With WC, we obtain for the Ni-Cu-Sn compound Ni3Cu3Sn2 (R3m, #160) a volume of 13.3 Å³/atom.
Calculations on MgZn3O4 (I-42m) (-1.5% biaxial strain in the (001) plane) with rigid-ion Morse (force field) yield a volume of 11.7 Å³/atom.